Simulation summary

Q: What does r²SCAN+D3(BJ) give for V3ZrS5Te3 (P3m1)?
A: The ρ_calc is 5.024 g cm⁻³, the nearest-neighbor distance averaged over all atoms is 2.502 Å, the lattice parameter a is 3.512 Å, the lattice parameter c is 24.36 Å and the average distance from the V site to the atoms in its nearest-neighbour shell is 2.380 Å.

Task: estimate the PBEsol result for the strontium tin lead oxide Sr2SnPbO6 (Cm).
Answer: transverse sound velocity vt of the polycrystalline aggregate 2.137 km s⁻¹ and elastic Debye temperature θD 287.1 K

Q: What does r2SCAN give for GaAl3AsSb3 (P3m1) (+2.4% uniaxial strain along [0001])?
A: The total energy per atom referenced to zero strain is 5.700 meV atom⁻¹ and the uniaxial tensile stress (negative in compression) is 2.719 GPa.

Q: What does r2SCAN give for Na2ZnSiS2Se2 (Fmm2) (+2.4% biaxial strain in the (010) plane)?
A: The low-frequency dielectric constant is 7.8.

Task: estimate the rSCAN result for TiNbAl2 intermetallic (Pmn21) (remark: doubtful: it includes the strain energy of another functional's geometry).
Answer: TiAl–NbAl mixing energy (Pnma endmembers as reference) -8.100 meV atom⁻¹

Q: What does HSE06 give for AuAlSiSe4 (I-4)?
A: The volume per atom is 24.3 A^3/atom.

Task: estimate the PBEsol result for ordered Mg0.25Zn0.75S0.5Te0.5 (Pm).
Answer: directionally averaged hole effective mass (harmonic mean) 0.293 m_e, polycrystalline shear modulus in the Voigt-Reuss-Hill approximation 21.77 GPa, E_VRH 57.67 GPa, ν_VRH 0.325 and polycrystalline longitudinal sound velocity 4.257 km s⁻¹

Q: What does PBEsol+DMFT give for Pt2Rh3Au4 intermetallic (Fmm2)?
A: The largest long-lived d-shell local moment in the paramagnetic state is 0.362 μB, the max. d-shell μ_inst is 1.294 μB and the mass enhancement factor is 1.306.